Calculated properties

Calculations on NbSiC2 [P3m1] with LDA yield a cell volume per atom of 12.0 Å^3/atom. With RPBE, we obtain for Pt2MnGa [Fm-3m] a net magnetic moment μ of 1.05 Bohr magnetons per atom. Calculations on InGa3Se2S2 [P3m1] (-3% uniaxial strain along [1-100]) with PBE+D3(BJ) yield an elastic strain energy of 5.739 meV/atom and a σ (uniaxial, tension positive) of -2.540 GPa. Calculations on Ta2TiCrO8 [Imm2] with PBE (remark: doubtful) yield a density of states within about 0.4 eV of the Fermi energy of 0.239 states/eV per atom and a spin polarisation in the vicinity of the Fermi level of 41.81 %. With PET-OMat-S (machine-learned potential), we obtain for MgSiP2 [P3m1] (remark: without LO-TO splitting) a highest optical phonon frequency at Γ of 507 1/cm. With PET-MAD-S 1.6 (machine-learned potential), we obtain for SnSi3CGe3 [Cm] a cell volume per atom of 19.6 Å^3/atom. Calculations on VAl3O6 [R3] ((0001) in-plane biaxial strain of -2%) with PBE yield a cell volume per atom of 8.9 Å^3/atom. Calculations on hafnium oxide [P4_2/nmc] with GW (G0W0@PBE) yield a calculated minimum direct band gap of 6.228 eV. In experiments on HfO2 (phase not stated), the smallest direct gap is 5.9 eV.